Simulation summary

Formula; Space group; Theory; Remark; Formation energy [eV/atom]
Al6NP3As2; Pm, #6; r2SCAN; -; -0.69
LaZn2GaGe; Imm2, #44; WC; doubtful: it includes the strain energy of another functional's geometry; -0.50
MgLu2B6; P6/mmm, #191; PBEsol; -; -0.54
Ga8Te5Se3; Pm, #6; rev-vdW-DF2; -; -0.40
Y2CI2; R-3m; vdW-DF2; doubtful: it includes the strain energy of another functional's geometry; -1.23
Sr2LaYO8; Cm; r2SCAN; -; -2.50
NiBiO4; I4_1md, #109; HSE06; doubtful: it includes the strain energy of another functional's geometry; -0.77
Sn2PtS6; R-3, #148; rev-vdW-DF2; -; -0.54
Au6In5Bi; R32, #155; vdW-DF-cx; doubtful: it includes the strain energy of another functional's geometry; -0.17
SrMnPdAs2; I-4m2; HSE06; doubtful: it includes the strain energy of another functional's geometry; -0.82
Pd3AgCuAu3In4; P3m1, #156; PBEsol; -; -0.24
Ga5N2P2As; Imm2, #44; r2SCAN+SOC; doubtful: it includes the strain energy of another functional's geometry; -0.34
Y2Ge5; Pmmn, #59; r2SCAN+rVV10; doubtful: it includes the strain energy of another functional's geometry; -0.59
HfCo4Ge6; I-42m, #121; MACE-MPA-0 (machine-learned potential); -; -0.29
InGaBSb3; Imm2, #44; HSE06; doubtful: it includes the strain energy of another functional's geometry; 0.15
MgHg2S3; Imm2, #44; r2SCAN; -; -0.70
Mo12Co3Ir; Fm-3; r2SCAN; -; 0.05
MgZrIrIn; F-43m, #216; r2SCAN; -; -0.58
Zn4SeTe2S; Cm, #8; LDA; doubtful: it includes the strain energy of another functional's geometry; -0.52
orthorhombic LaTaO4; -; MACE-MPA-0+D3(BJ) (machine-learned potential); -; -3.47
In2Al5P3Sb4; R3m, #160; MACE-MPA-0 (machine-learned potential); -; -0.22
Au3CuIn; Pmmn; r2SCAN+SOC; -; -0.10
Li3MnO4; Pmn21; PBEsol; -; -1.94
Ti4Al3; P6_3/m, #176; LDA; doubtful: it includes the strain energy of another functional's geometry; -0.33